DFT results

compound & symmetry & functional & heat of formation [eV per atom] & lab value \\
\hline
Bi$_{2}$Hg$_{4}$TaF$_{12}$ & P1 & r2SCAN+rVV10 & -2.34 & - \\
ZrGe & Pnma & r2SCAN meta-GGA & -0.88 & - \\
Cu$_{4}$Zn$_{5}$Al & R$\bar{3}$m & r2SCAN meta-GGA & -0.12 & - \\
WB & P6$_{3}$/mmc & r2SCAN meta-GGA & -0.08 & WB (I41/amd): formation enthalpy -17 kcal/mol, or -0.369 eV/atom (298 K) \\
Gd$_{3}$ScO$_{6}$ & P2$_{1}$/c & r2SCAN meta-GGA & -3.69 & - \\
WReB$_{4}$ & P$\bar{6}$m2 & r2SCAN meta-GGA & -0.40 & - \\
Cu$_{4}$CdZnSn$_{2}$S$_{8}$ & P$\bar{4}$2m & HSE06 hybrid DFT & -0.56 & - \\
BaLaScTiO$_{6}$ & R3 & r2SCAN meta-GGA & -3.60 & - \\
PtAsSe & P2$_{1}$3 & r2SCAN+rVV10 & -0.44 & - \\
Sc$_{2}$FeC$_{2}$ & I4/mmm & r2SCAN meta-GGA & -0.36 & - \\
Ba$_{4}$PdAs$_{2}$ & I$\bar{4}$2d & r2SCAN+rVV10 & -1.12 & - \\
CaMgAu$_{4}$ & F$\bar{4}$3m & r2SCAN meta-GGA & -0.51 & - \\
Bi2Nb3Te5 & I-43m & r2SCAN+rVV10 & -0.42 & - \\
BeTiN$_{2}$ & Pna2$_{1}$ & r2SCAN meta-GGA & -1.41 & - \\
CdZn$_{2}$TeBr$_{4}$ & I$\bar{4}$m2 & r2SCAN meta-GGA & -0.88 & - \\
BaSr$_{3}$Mn$_{4}$O$_{12}$ & P$\bar{6}$m2 & r2SCAN+U & -2.53 & - \\